Relaxed structures from a DFT study of these cases:
- an N dangling bond (backed by three Ga) with added H near the interface of Si3N4 on the polar faces of GaN
- an N dangling bond (backed by three Ga) near the interface of Si3N4 on the polar faces of GaN

They can include metastable forms and reference structures, such as a clean host or a free molecule. Learned potentials proposed many of the starting structures, and made any amorphous part.

A periodic cell (Ga75H21N146Si50), relaxed in r2SCAN:
292
Lattice="11.4786 0 0 -0.4415 11.4701 0 -0.2932 -0.2245 23.9293" pbc="T T T"
H 7.232 10.314 0.022
N 10.157 1.234 0.449
N 0.023 6.636 0.547
N 9.179 4.408 0.691
N 1.683 0.437 0.847
N 6.99 1.971 0.799
N 3.838 2.72 0.839
N 0.756 3.567 0.846
N 6.126 4.986 0.763
N 3.048 5.79 0.85
N 2.16 8.867 0.84
N 10.537 9.642 0.785
N 4.301 11.095 0.783
N 8.299 7.362 0.925
N 5.259 8.085 0.893
N 7.413 10.409 1.01
Ga 8.736 2.501 1.254
Ga 10.129 7.849 1.349
Ga 9.229 10.976 1.314
Ga 6.526 0.279 1.449
Ga 0.399 1.681 1.366
Ga 5.689 3.177 1.41
Ga 10.947 4.88 1.422
Ga 4.746 6.268 1.411
Ga 1.773 7.038 1.372
Ga 0.833 10.191 1.397
Ga 3.37 0.907 1.456
Ga 2.58 4.095 1.459
Ga 7.84 5.567 1.46
Ga 3.913 9.345 1.496
Ga 6.994 8.621 1.558
N 0.352 1.746 3.342
N 8.793 2.509 3.272
N 10.963 4.838 3.341
N 10.101 7.853 3.312
N 9.216 10.943 3.296
N 6.529 0.202 3.402
N 3.471 0.954 3.406
N 5.651 3.266 3.369
N 2.567 4.011 3.402
N 7.871 5.555 3.38
N 4.809 6.322 3.38
N 1.688 7.096 3.353
N 3.905 9.37 3.414
N 0.81 10.13 3.368
N 6.998 8.618 3.462
Ga 1.679 0.457 3.992
Ga 10.088 1.241 3.993
Ga 7.009 2.002 3.96
Ga 3.897 2.741 4.027
Ga 0.8 3.516 3.997
Ga 9.207 4.272 3.982
Ga 6.098 5.036 4.019
Ga 3.02 5.812 3.985
Ga -0.057 6.608 4.017
Ga 8.347 7.341 4.017
Ga 2.118 8.868 4.024
Ga 10.525 9.653 3.978
Ga 7.453 10.433 4.006
Ga 5.225 8.088 4.057
Ga 4.341 11.164 4.057
N 7.004 1.992 5.931
N 9.212 4.279 5.934
N 3.019 5.81 5.948
N 10.525 9.652 5.938
N 1.685 0.462 5.963
N 10.09 1.228 5.957
N 3.898 2.748 5.977
N 0.807 3.516 5.953
N 6.111 5.038 5.96
N -0.069 6.588 5.963
N 8.34 7.349 5.957
N 5.223 8.1 5.99
N 2.127 8.88 5.971
N 7.451 10.419 5.958
N 4.34 11.164 6
Ga 6.557 0.213 6.599
Ga 3.443 0.971 6.622
Ga 0.377 1.737 6.624
Ga 8.76 2.497 6.586
Ga 5.67 3.249 6.592
Ga 2.574 4.028 6.601
Ga 10.977 4.793 6.591
Ga 7.881 5.558 6.564
Ga 4.781 6.304 6.6
Ga 1.709 7.09 6.595
Ga 10.1 7.883 6.602
Ga 7.001 8.629 6.577
Ga 3.892 9.376 6.613
Ga 0.806 10.156 6.622
Ga 9.213 10.916 6.611
N 8.757 2.501 8.539
N 5.665 3.241 8.543
N 10.991 4.794 8.543
N 7.878 5.569 8.5
N 4.787 6.293 8.546
N 1.716 7.093 8.536
N 6.995 8.631 8.52
N 6.546 0.198 8.56
N 3.443 0.971 8.577
N 0.387 1.732 8.597
N 2.575 4.023 8.559
N 10.108 7.909 8.551
N 3.89 9.361 8.551
N 0.815 10.153 8.593
N 9.213 10.913 8.571
Ga 9.203 4.305 9.128
Ga -0.056 6.605 9.139
Ga 8.333 7.358 9.121
Ga 5.233 8.086 9.141
Ga 10.085 1.232 9.196
Ga 6.991 1.983 9.188
Ga 3.896 2.755 9.217
Ga 0.831 3.518 9.242
Ga 6.127 5.021 9.157
Ga 3.012 5.804 9.2
Ga 2.132 8.863 9.224
Ga 7.442 10.401 9.188
Ga 4.316 11.145 9.176
Ga 1.705 0.447 9.285
Ga 10.544 9.684 9.285
N 8.345 7.38 11.036
N 10.063 1.246 11.136
N 9.197 4.343 11.052
N 6.141 4.988 11.108
N 3.005 5.805 11.145
N -0.059 6.638 11.058
N 5.246 8.05 11.076
N 4.276 11.097 11.111
N 6.992 1.963 11.156
N 3.895 2.76 11.171
N 0.827 3.53 11.239
N 2.145 8.836 11.18
N 7.429 10.397 11.156
N 1.717 0.432 11.268
N 10.554 9.746 11.318
Ga 6.475 0.157 11.714
Ga 8.773 2.567 11.698
Ga 10.96 4.87 11.653
Ga 7.871 5.626 11.716
Ga 4.796 6.254 11.705
Ga 10.092 7.9 11.732
Ga 6.999 8.59 11.702
Ga 5.668 3.22 11.775
Ga 1.675 7.053 11.817
Ga 3.932 9.286 11.751
Ga 3.49 0.967 11.864
Ga 0.35 1.715 11.854
Ga 2.603 4.055 11.924
Ga 9.126 11.003 11.868
Ga 0.928 10.107 12.012
H 3.768 1.122 13.445
H 0.205 1.523 13.391
N 6.101 -0.011 13.545
N 8.945 2.95 13.55
N 10.794 5.199 13.585
N 8.082 5.776 13.633
N 5.012 6.101 13.601
N 9.999 7.819 13.63
N 6.986 8.282 13.591
N 1.404 7.124 13.74
N 4.06 8.68 13.741
N 2.953 4.27 13.798
N 9.026 -0.01 13.931
N 5.579 3.131 13.862
H -0.014 4.533 14.003
N 1.564 9.813 13.96
H 6.551 3.377 14.085
Si 9.15 4.572 14.082
Si 8.403 7.419 14.149
H 4.265 9.617 14.124
Si 5.498 7.609 14.192
Si -0.216 6.834 14.264
Si 4.559 4.644 14.353
H 0.446 2.654 14.453
Si 2.385 8.335 14.48
H 9.322 10.962 14.482
Si 5.592 1.321 14.572
Si 6.96 11.168 14.615
Si 8.833 1.711 14.709
N 0.551 3.395 15.151
N 7.253 1.368 15.274
Si 2.176 3.896 15.265
Si 0.887 10.591 15.255
N 1.512 0.799 15.507
N 9.206 4.325 15.749
N 10.664 10.631 15.686
N 3.365 2.728 15.848
N 4.654 0.45 15.904
N 10.093 1.829 15.909
N 5.698 7.644 15.902
N 8.473 7.854 15.857
N 6.595 10.169 15.926
N -0.385 6.78 16.015
N 4.713 4.82 16.084
Si 10.613 3.451 16.173
N 2.807 8.041 16.168
Si -0.111 0.793 16.286
Si 3.013 1.167 16.282
H 9.047 5.115 16.36
N 1.958 5.247 16.394
Si 7.043 8.584 16.441
Si 9.809 7.58 16.9
Si 4.379 7.924 16.896
N 1.288 10.024 16.895
Si 5.278 10.861 16.918
Si 4.538 3.329 16.979
H 6.425 2.052 17.067
Si 0.503 5.737 17.145
Si 3.454 5.385 17.198
Si -0.364 10.188 17.311
N 4.256 9.573 17.526
N 11.075 4.196 17.615
Si 2.519 9.173 17.597
N 5.696 2.35 17.721
H 6.812 6.033 17.847
N 2.587 1.346 17.931
N -0.148 0.309 18.005
N 10.308 8.899 17.953
N 9.398 6.427 18.088
N 4.076 6.69 18.092
N 6.861 0.113 18.175
N 3.499 3.994 18.197
N 7.091 8.762 18.152
H 2.049 0.603 18.351
H 8.758 2.118 18.637
N 0.604 6.73 18.583
Si 7.932 5.979 18.799
Si 2.673 2.726 18.94
Si 7.382 10.353 18.884
N 9.646 2.186 19.129
Si 10.07 3.865 19.059
Si 5.915 1.263 19.154
N 8.364 4.415 19.342
N 2.116 8.849 19.324
Si 10.368 0.662 19.43
Si 10.567 6.485 19.364
N 8.987 10.647 19.513
Si 6.515 8.123 19.719
Si 10.138 9.27 19.668
Si 4.295 6.269 19.813
Si 1.607 7.273 19.898
N 4.98 -0.079 19.956
N 1.309 3.027 19.98
N 3.824 2.288 20.115
N 10.934 4.962 20.081
N 5.444 4.893 20.164
N 7.531 6.873 20.243
N 2.591 5.868 20.258
N 4.909 7.911 20.27
N 6.643 9.75 20.319
N 6.407 2.46 20.373
Si 7.124 4.022 20.44
N 9.988 7.731 20.364
N 2.148 0.305 20.527
Si 1.128 4.657 20.633
N -0.026 9.911 20.565
Si 1.702 10.036 20.603
Si 3.778 0.73 20.798
Si 4.902 3.359 20.753
Si 4.786 9.726 20.807
N 10.99 0.937 21.145
Si 1.136 1.588 21.063
H -0.388 10.712 21.093
Si 8.721 7.372 21.471
N 0.856 7.317 21.624
N 3.142 9.851 21.687
Si 7.269 10.089 21.917
N 8.365 0.28 22.15
H 1.74 7.053 22.082
N 7.363 4.294 22.178
N 0.752 4.821 22.343
N 8.223 8.746 22.312
N 4.515 3.634 22.41
N 9.539 6.017 22.365
N 5.536 10.136 22.409
H 7.562 0.821 22.494
N 4.084 0.932 22.475
Si 9.803 1.254 22.503
N 1.676 2.296 22.548
N 10.114 3.027 22.529
H 5.494 6.117 22.559
Si -0.197 6.248 22.649
Si 8.965 4.385 22.845
Si 5.785 4.72 22.942
Si 3.429 2.399 23.047
Si 4.054 10.818 22.961
Si 0.374 3.34 23.054
H 1.909 8.68 23.748
H 10.195 9.398 23.692
H 7.952 7.29 23.843
H 5.008 7.921 23.803

A periodic cell (Ga75H21N146Si50, charge +4), relaxed in r2SCAN:
292
Lattice="11.4786 0 0 -0.4415 11.4701 0 -0.2932 -0.2245 23.9293" pbc="T T T"
H 7.24 10.299 0.02
N 10.16 1.232 0.439
N 0.031 6.634 0.541
N 9.183 4.403 0.684
N 6.989 1.969 0.82
N 3.84 2.717 0.838
N 0.757 3.569 0.839
N 6.127 4.984 0.758
N 2.169 8.863 0.822
N 10.538 9.64 0.773
N 4.299 11.096 0.781
N 1.683 0.453 0.912
N 3.049 5.777 0.927
N 8.3 7.355 0.922
N 5.263 8.084 0.884
N 7.416 10.405 1.007
Ga 8.746 2.505 1.263
Ga 9.228 10.97 1.323
Ga 0.368 1.705 1.383
Ga 5.688 3.186 1.423
Ga 10.943 4.882 1.43
Ga 4.78 6.277 1.418
Ga 1.757 7.054 1.384
Ga 10.123 7.848 1.353
Ga 0.831 10.163 1.388
Ga 6.532 0.262 1.46
Ga 3.405 0.912 1.477
Ga 2.568 4.056 1.482
Ga 7.848 5.564 1.465
Ga 3.919 9.339 1.498
Ga 6.999 8.616 1.562
N 0.356 1.745 3.342
N 8.794 2.506 3.265
N 10.967 4.836 3.34
N 1.694 7.093 3.35
N 10.108 7.852 3.306
N 9.221 10.941 3.293
N 6.534 0.202 3.401
N 3.471 0.953 3.411
N 5.656 3.262 3.371
N 2.57 4.011 3.41
N 7.873 5.552 3.377
N 4.807 6.319 3.375
N 3.91 9.369 3.409
N 0.818 10.136 3.35
N 7.001 8.614 3.46
Ga 1.68 0.456 4.007
Ga 10.085 1.235 3.998
Ga 7.015 1.997 3.973
Ga 3.905 2.74 4.038
Ga 0.797 3.517 4.01
Ga 9.208 4.272 3.987
Ga 6.105 5.035 4.024
Ga 3.024 5.814 4.002
Ga -0.058 6.606 4.021
Ga 8.352 7.339 4.019
Ga 2.127 8.871 4.025
Ga 10.527 9.65 3.977
Ga 7.458 10.427 4.01
Ga 5.231 8.091 4.06
Ga 4.348 11.158 4.064
N 7.01 1.992 5.934
N 9.217 4.277 5.932
N 10.534 9.652 5.931
N 1.69 0.461 5.966
N 10.097 1.229 5.953
N 3.902 2.747 5.981
N 0.813 3.513 5.957
N 6.114 5.038 5.96
N 3.023 5.809 5.953
N -0.063 6.586 5.962
N 8.346 7.348 5.954
N 5.226 8.097 5.988
N 2.13 8.88 5.968
N 7.456 10.418 5.956
N 4.344 11.165 6.001
Ga 6.565 0.211 6.599
Ga 3.448 0.968 6.627
Ga 0.381 1.734 6.629
Ga 8.767 2.497 6.588
Ga 5.678 3.249 6.594
Ga 2.578 4.029 6.607
Ga 10.98 4.793 6.591
Ga 7.889 5.558 6.561
Ga 4.786 6.305 6.604
Ga 1.712 7.089 6.597
Ga 10.105 7.881 6.598
Ga 7.007 8.627 6.572
Ga 3.897 9.373 6.61
Ga 0.809 10.154 6.626
Ga 9.22 10.915 6.606
N 8.766 2.499 8.539
N 5.67 3.241 8.547
N 10.998 4.793 8.544
N 7.885 5.568 8.499
N 1.722 7.091 8.539
N 10.114 7.907 8.548
N 7.001 8.629 8.515
N 6.552 0.196 8.561
N 3.451 0.972 8.585
N 0.396 1.731 8.602
N 2.582 4.022 8.566
N 4.792 6.292 8.551
N 3.896 9.361 8.552
N 0.824 10.155 8.598
N 9.223 10.914 8.565
Ga 9.209 4.303 9.121
Ga 6.135 5.023 9.147
Ga -0.051 6.604 9.133
Ga 8.339 7.359 9.112
Ga 5.242 8.087 9.133
Ga 10.092 1.23 9.192
Ga 7.001 1.981 9.179
Ga 3.904 2.756 9.212
Ga 0.835 3.517 9.239
Ga 3.019 5.805 9.194
Ga 2.138 8.862 9.216
Ga 7.453 10.397 9.171
Ga 4.326 11.143 9.165
Ga 1.712 0.449 9.285
Ga 10.549 9.682 9.272
N 8.351 7.381 11.033
N 10.076 1.247 11.137
N 9.203 4.342 11.05
N 6.151 4.99 11.107
N -0.054 6.637 11.059
N 5.253 8.049 11.077
N 7.444 10.391 11.143
N 4.286 11.094 11.114
N 7.001 1.96 11.154
N 3.907 2.762 11.187
N 0.836 3.531 11.248
N 3.016 5.802 11.156
N 2.151 8.832 11.181
N 1.735 0.438 11.291
N 10.562 9.744 11.315
Ga 10.963 4.87 11.641
Ga 6.499 0.15 11.68
Ga 8.783 2.565 11.688
Ga 7.882 5.627 11.693
Ga 4.812 6.255 11.688
Ga 10.097 7.901 11.715
Ga 7.007 8.592 11.691
Ga 3.937 9.279 11.733
Ga 3.515 0.966 11.839
Ga 5.689 3.225 11.757
Ga 1.678 7.052 11.798
Ga 9.138 11.001 11.848
Ga 0.354 1.718 11.86
Ga 2.609 4.051 11.898
Ga 0.928 10.105 11.987
H 0.207 1.543 13.404
N 6.126 -0.036 13.519
H 3.932 1.168 13.469
N 8.932 2.952 13.548
N 10.785 5.198 13.583
N 8.079 5.788 13.627
N 5.026 6.095 13.603
N 9.997 7.804 13.624
N 6.982 8.294 13.595
N 1.415 7.099 13.745
N 4.058 8.668 13.746
N 2.979 4.28 13.83
N 9.03 -0.015 13.928
N 5.592 3.135 13.873
H -0.029 4.525 13.99
N 1.554 9.782 13.961
H 6.571 3.357 14.091
Si 9.143 4.568 14.078
H 4.259 9.608 14.124
Si 8.396 7.431 14.151
Si 5.5 7.621 14.195
Si -0.221 6.819 14.267
Si 4.614 4.636 14.37
Si 5.549 1.298 14.498
H 0.446 2.672 14.452
Si 2.392 8.323 14.475
H 9.333 10.958 14.467
Si 6.969 11.147 14.604
Si 8.829 1.701 14.689
N 7.23 1.347 15.235
N 0.54 3.407 15.162
Si 0.88 10.575 15.248
Si 2.143 3.939 15.297
N 1.515 0.788 15.492
N 10.659 10.633 15.678
N 9.191 4.336 15.751
N 4.643 0.461 15.881
N 10.079 1.834 15.907
N 3.324 2.764 15.865
N 5.698 7.635 15.909
N 8.473 7.858 15.859
N 6.578 10.161 15.921
N -0.383 6.786 16.02
N 4.732 4.823 16.1
Si 10.592 3.458 16.179
N 2.813 8.029 16.174
Si -0.122 0.797 16.268
Si 3.013 1.161 16.25
H 9.025 5.129 16.354
N 1.96 5.271 16.421
Si 7.04 8.578 16.444
Si 9.807 7.581 16.901
Si 4.386 7.918 16.908
N 1.281 10.015 16.891
Si 5.273 10.87 16.901
Si 4.557 3.338 16.982
H 6.421 2.036 17.056
Si 3.465 5.396 17.214
Si 0.488 5.751 17.162
Si -0.37 10.194 17.298
N 4.233 9.582 17.507
N 11.07 4.206 17.62
Si 2.501 9.162 17.606
N 5.68 2.318 17.705
H 6.816 6.036 17.844
N 2.583 1.344 17.906
N 10.304 8.909 17.948
N -0.137 0.315 18.001
N 9.408 6.439 18.107
N 4.077 6.696 18.112
N 6.845 0.109 18.166
H 1.911 0.661 18.239
N 3.506 3.987 18.193
N 7.082 8.761 18.155
N 0.608 6.74 18.6
H 8.747 2.133 18.65
Si 7.935 5.98 18.797
Si 2.677 2.71 18.937
Si 7.371 10.356 18.88
N 9.645 2.199 19.123
Si 10.065 3.874 19.058
Si 5.903 1.253 19.156
N 8.369 4.422 19.348
N 2.114 8.84 19.336
Si 10.364 0.682 19.419
Si 10.576 6.506 19.388
N 8.979 10.67 19.498
Si 10.105 9.303 19.639
Si 6.512 8.128 19.722
Si 4.293 6.274 19.835
Si 1.617 7.259 19.94
N 4.982 -0.095 19.953
N 1.324 3.017 19.982
N 3.849 2.27 20.084
N 10.955 4.967 20.081
N 5.441 4.892 20.156
N 2.579 5.852 20.276
N 7.52 6.867 20.253
N 9.894 7.772 20.332
N 4.907 7.915 20.28
N 6.648 9.752 20.323
N 6.408 2.464 20.352
Si 7.132 4.023 20.442
N 2.144 0.31 20.493
Si 1.155 4.646 20.625
N -0.03 9.875 20.603
Si 1.72 10.055 20.581
Si 4.901 3.358 20.749
Si 3.778 0.719 20.79
Si 4.788 9.722 20.814
N 10.989 0.923 21.136
Si 1.127 1.578 21.058
H -0.396 10.678 21.135
N 0.682 7.352 21.541
Si 8.693 7.366 21.502
H 0.172 8.235 21.526
N 3.133 9.869 21.679
Si 7.262 10.098 21.925
N 8.359 0.289 22.142
N 7.362 4.291 22.175
N 0.79 4.82 22.332
N 8.207 8.747 22.332
N 4.509 3.629 22.402
N 9.553 6.012 22.359
N 5.53 10.14 22.407
H 7.554 0.835 22.471
N 4.079 0.931 22.465
Si 9.801 1.254 22.505
N 10.124 3.03 22.512
H 5.485 6.113 22.549
N 1.669 2.272 22.552
Si -0.163 6.226 22.663
Si 8.967 4.385 22.845
Si 5.785 4.72 22.942
Si 3.433 2.396 23.049
Si 0.372 3.34 23.048
Si 4.054 10.821 22.967
H 1.937 8.632 23.729
H 10.169 9.397 23.682
H 7.944 7.285 23.843
H 5.012 7.917 23.794
